Calculations on NbAsO5 (P4/nmm) (+2% uniaxial strain along [110], other dimensions held) with MACE-MPA-0+D3(BJ) (machine-learned potential) yield an elastic strain energy of 3.177 meV atom⁻¹ and a uniaxial stress (tension positive) of 3.734 GPa.

With PET-MAD-S 1.6+D3(BJ) (machine-learned potential), we obtain for rubidium hydroxide (Cmcm, #63) ([010]–[001] shear strain: +1.5%) an elastic strain energy of 0.039 meV atom⁻¹ and a shear stress τ of 0.058 GPa.